First-principles data

At the r²SCAN level, Ti8Ga4N (P4/mbm) (remark: the magnetic order is undecided) shows a largest atomic moment of 0.18 μB, a magnetisation of 0.05 T, a size of the spin polarisation at Fermi level of 20 % and a lead of parallel spins over the best other order of 0.9 meV per magnetic atom.